First-principles data

Calculations on COOH adsorbed on a (10-15) ruthenium surface already carrying 1.8 acetylacetonate groups per square nanometer (1.69 nm² cell, acac: acetylacetonate) with RPBE//rev-vdW-DF2 (remark: the same calculation in rev-vdW-DF2 missed its lab check on clean surfaces; the clean surface's cell may differ in width) yield a change in adsorption energy from the clean surface (positive if weaker) of -0.02 eV. Calculations on gold in an interstitial position in gamma-indium monoselenide in R3m (best-case growth conditions for incorporation, μ_Au = 0 eV with the elemental standard state as zero) with r2SCAN+rVV10 with HSE06 band edges (remark: a lower state may be missing; not checked against measurements) yield a formation energy with Fermi level at valence band top (charge +1) of 0.73 eV, a formation energy with Fermi level at valence band top (charge 0) of 1.56 eV, a formation energy with Fermi level at valence band top (charge -1) of 2.52 eV, a formation energy with Fermi level at valence band top (charge -2) of 4.54 eV and a formation energy with Fermi level in mid gap of 1.31 eV. With PBEsol on HSE06 geometries, we obtain for substitutional tin on the hafnium site complexed with substitutional aluminum on the hafnium site in baddeleyite-type hafnium oxide (charge 0, spin 1/2, about C1 symmetry, nucleus: Al with 6 O at 1.85 to 2.11 Å, part of the defect, 2.11 Å from the atom with the most spin) (remark: a lower, rearranged state exists) a quadrupole coupling eQVzz/h of ²⁷Al of 5.32 MHz and a net spin on the atom (in its Voronoi cell) of -0.006 electrons. Calculations on a Zn atom (neighbours O at 2.02, 2.03, 2.04, 2.07 and 2.16 Å; nearest metal Ga at 2.92 Å) in amorphous Ga-Zn oxide (Ga:Zn = 5:1) (defect-free, quenched sample 7) with LAK ΔSCF on r2SCAN geometries (remark: not checked against measurements; a learned potential made the glass) yield a core-level Zn 2p binding-energy shift (relative to its element's mean in the defect-free film) of 0.01 eV. Calculations on Cl trapped at a vacancy of V in V2AlC in P63/mmc (Cl next to 3 V, one Al atom moved from its own site to a site of V, including the vacancy's formation, Cl taken from HCl with release of H2, removed V referred to the pure element) with RPBE on rescaled r2SCAN geometries (remark: not checked against measurements) yield a solution energy (without zero-point energy) of 4.40 eV and a solution energy (with zero-point energy from r2SCAN) of 4.40 eV. With r2SCAN, we obtain for germanium at the coincidence-lattice interface of copper (111) with the titanium-terminated (111) face of TiN (solute occupying an Cu site 1.1 Å from the interface plane, one per 0.66 nm², surface cells matched 4:3, rotated by 30°, TiN strained -2.4% and -2.4%) (remark: not checked against measurements; an idealized interface, with no sites tried inside the TiN) a segregation energy from a substitutional site in bulk Cu (negative if bound) of -0.57 eV. Calculations on substitutional nitrogen on the oxygen site in anatase titanium dioxide (spin-polarized, total moment 1 μB at charge state +6 and 0 μB at charge state +5, not the lowest-energy structure but a metastable one at charge state +6) with HISS (remark: it has rearranged away from the named sites; one charge is never the lowest (negative U); an unsure charge correction) yield a mass-weighted displacement ΔQ between the charge states (+6/+5) of 2.37 amu^½ Å and a largest displacement of an atom between the charge states (+6/+5) of 0.19 Å. With RPBE//rev-vdW-DF2, we obtain for Ru(CH3)F4(ads) → RuF4(ads) + CH3(ads) on mixed-terminated (Al/Ru) RuAl(110) (remark: the barrier may be far too high, as the top wasn't joined to the reactant; no saddle, as the path falls straight to the products) an energy of the proposed path's top above the adsorbed reactant of 0.44 eV. Calculations on Ta(CH3)3Cl2 adsorbed on Si-terminated TaSi2(10-12) precovered with 6.5 I per nm² (A = 1.53 nm²) with r2SCAN+rVV10//rev-vdW-DF2 (remark: the same calculation in rev-vdW-DF2 missed its lab check on clean surfaces; the surface itself rearranges; an adsorbed state may be short-lived; the search may have missed a lower arrangement of the layer) yield an adsorption energy (negative if bound) of -0.52 eV. With r2SCAN+rVV10, we obtain for Sc-substituted wurtzite ZnO (cation-site fraction 8.33%) with compensating cation vacancies (cation-site fraction 4.17%) (cell and ions relaxed to zero stress, single Zn42Sc4O48 SQS cell) an effective coordination number of Zn of 4.0, a mean bond length of Zn of 1.967 Å, an effective coordination number of Sc of 4.1, a mean bond length of Sc of 2.012 Å, an effective coordination number of O of 3.8 and a mean bond length of O of 1.970 Å. Calculations on S replacing Co at the Σ3 (112)[1-10] symmetrical tilt grain boundary in C1 CoSi2 (substitutional at the most open Co site, one solute per 1.04 nm²) with r2SCAN (remark: not checked against measurements) yield a segregation energy from a substitutional site in bulk CoSi2 (negative if bound) of 0.26 eV. With PBEsol on HSE06 geometries, we obtain for substitutional sulfur on the nitrogen site complexed with substitutional iron on the gallium site in hexagonal gallium nitride (charge +1, spin 5/2, about C3v symmetry, nucleus: Ga with 4 N at 1.94 to 1.96 Å, 3.23 Å from the atom with the most spin, mean of 6 alike) a quadrupole coupling eQVzz/h of ⁶⁹Ga of -5.41 MHz and a net spin on the atom (in its Voronoi cell) of 0.015 electrons. Calculations on a Zn atom (bonded to 4 O; 3.53 Å from the defect) at interstitial H (charge -1; as H on metal; nearest metals In at 1.9 Å, In at 2.0 Å, In at 2.6 Å, In at 3.2 Å and In at 3.5 Å) in amorphous In-Zn mixed oxide with a molar In-to-Zn ratio of 1:1 with r2SCAN (remark: such values missed their lab check; a learned potential made the glass; usually not the lowest form at this charge) yield a quadrupole coupling C_Q of ⁶⁷Zn of 18.1 MHz and a field-gradient asymmetry η of 0.83. Calculations on a phosphorus-vacancy complex in germanium-I (at the measured lattice, charge 0, spin 1/2, about Cs symmetry, nucleus: Ge with 4 Ge at 2.44 to 2.48 Å, 2.48 Å from the atom with the most spin, mean of 2 alike) with HSE06 (remark: probably depends on the cell's size; sensitive to the k-mesh; rough, as it's sensitive to the k-mesh; the isotropic part lacks core polarization) yield an isotropic ⁷³Ge hyperfine coupling a of -6.13 MHz and an axial ⁷³Ge hyperfine coupling b (A∥ = a + 2b) of -2.45 MHz. With r2SCAN on HSE06 geometries, we obtain for substitutional silicon on the boron site complexed with substitutional beryllium on the boron site in hexagonal boron nitride (at the measured lattice, charge -1, spin 1/2, about C1 symmetry, nucleus: N with 3 B at 1.44 to 1.45 Å, 3.17 Å from the atom with the most spin) (remark: this charge is never the stable one; in a test radical the isotropic part was over 25% off the all-electron value) an isotropic ¹⁴N hyperfine coupling a of 15.1 MHz and an axial ¹⁴N hyperfine coupling b (A∥ = a + 2b) of 2.76 MHz. Calculations on the reaction Ga* + TMEDA(g) → Ga(TMEDA)* (TMEDA = tetramethylethylenediamine) at a top Ga atom (originally bonded to 6 F) on GaF3(01-12) at its sixfold site (2.01 nm² cell) with rev-vdW-DF2//r2SCAN+rVV10 (remark: not checked against measurements) yield a reaction energy of the ligand's uptake of -2.79 eV. With rev-vdW-DF2, we obtain for SiH3N(CH3)2 on the Si-terminated RhSi(011) surface (MnP type, axes b < a < c) with a precoverage of 7.6 Cl per nm² (A = 1.58 nm²) (remark: the layer rearranges into a higher form than its reference, and a lower one may exist) a shortest bond from adsorbate N to surface Si of 1.93 Å, a shortest bond from adsorbate Si to surface Rh of 2.44 Å, a shortest bond from adsorbate Si to surface Si of 2.90 Å, a shortest bond from adsorbate H to surface Rh of 1.69 Å, a C-N bond length within the adsorbate of 1.50 Å and a N-Si bond length within the adsorbate of 1.89 Å. Calculations on N on O's site next to N on O's site in wurtzite ZnO in P63mc (charge -1, Cs symmetry, atom: the defect's N with the shorter distance to its nearest Zn, with 4 Zn as neighbours) with r2SCAN yield an on-site force constant (stiffest axis, with all other atoms held) of 16.8 eV/Å², an on-site force constant (middle axis, with all other atoms held) of 16.2 eV/Å² and an on-site force constant (softest axis, with all other atoms held) of 12.6 eV/Å². Calculations on the reaction O-SiH(NMe2)2* + tBuOH → O-SiH(NMe2)(OtBu)* + HNMe2 (co-reactant's ligand exchange; following O-H* + SiH(NMe2)3 → O-SiH(NMe2)2* + HNMe2; the grafted Si is bonded to one O of the surface) on α-cristobalite SiO2(101) with 4.9 single silanols per nm² (1.63 nm² cell) with HSE06-D3(BJ)//r2SCAN+rVV10 yield a theoretical gap of the thin slab with its surface states (before the step) of 5.27 eV, a highest occupied level of the slab (before the step, relative to vacuum) of -6.13 eV, a lowest unoccupied level of the slab (before the step, relative to vacuum) of -0.86 eV, a theoretical gap of the thin slab with its surface states (after the step, with any gaseous product gone) of 5.19 eV, a highest occupied level of the slab (after the step, with any gaseous product gone, relative to vacuum) of -6.11 eV and a lowest unoccupied level of the slab (after the step, with any gaseous product gone, relative to vacuum) of -0.93 eV. Calculations on the band of the C-H stretch of CH3 bonded to N (the lower in wavenumber of 2 such; 3 modes per cell) at the reacting site after the step Ti(NMe2)4 → Ti(NMe2)3* + NMe2* on clean (111) surface of iridium (simulation cell of 1.0 nm²) with PBEsol (remark: such values missed their lab check in r2SCAN+rVV10; the product may have lower forms) yield a harmonic wavenumber (intensity-weighted mean) of 2766 cm-1. With optB88-vdW//rev-vdW-DF2, we obtain for the reaction Mo((CH3)3CN)2(N(CH3)2)2* → Mo((CH3)3CN)2(CH3NCH2)(N(CH3)2)* + H* on Si-terminated tetragonal MoSi2(112) precovered with 19.4 Mo per nm² (A = 1.65 nm²) (remark: the same calculation in rev-vdW-DF2 missed its lab check on clean surfaces' barriers; an adsorbed state may be short-lived; only an estimate, as no saddle converged) an activation barrier from the adsorbed reactant of 0.36 eV. Calculations on the formation of NO* and N* from N2O* on the Rh(111) slab with EtCp preadsorbed at a surface density of 1.9 nm⁻² (A = 1.57 nm²) with rev-vdW-DF2 (remark: not checked against measurements) yield a reaction energy (each species adsorbed separately) of -1.74 eV. Calculations on Ga-doped Si3Ge (P-4m2, 0.521% of Si sites substituted, 1.9×10²⁰ cm⁻³) (ordered alloy, periodic neutral dopants, site beside 2 Si and 2 Ge, undoped r2SCAN lattice, site symmetry mm2, no SOC) with LAK on r2SCAN geometries (remark: not checked against measurements; another form is close in energy, and other methods may prefer it) yield a band velocity relative to the undoped band's (corrected for the array's band folding, at the Fermi surface) of 0.97, a spectral weight kept by the unfolded band (at the Fermi surface) of 75 %, a share of the band on Ga (at the Fermi surface) of 3.6 % and a share of the band on the replaced atom before doping (at the Fermi surface) of 0.3 %. With HSE06 on r2SCAN geometries, we obtain for an O atom (bonded to 1 In, 1 Ga and 1 Zn at 1.81 to 2.17 Å) in amorphous In-Ga-Zn oxide (In:Ga:Zn = 1:4:1) (defect-free, quenched sample 5) (remark: such values missed their lab check; a learned potential made the glass) a quadrupole coupling C_Q of ¹⁷O of -3.90 MHz.